Computed values

Crystal & Symmetry & Case & Method & Seebeck coefficient at 900 K (doping 1e+18 per cm³) [μV/K] & Seebeck coefficient at 900 K (doping 1e+19 per cm³) [μV/K] & Seebeck coefficient at 900 K (doping 1e+20 per cm³) [μV/K] & Seebeck coefficient at 900 K (doping 1e+21 per cm³) [μV/K] \\
\hline
MgGaAlTe2Se2 & P1 & holes & r2SCAN+SOC & 757 & 558 & 361 & 170 \\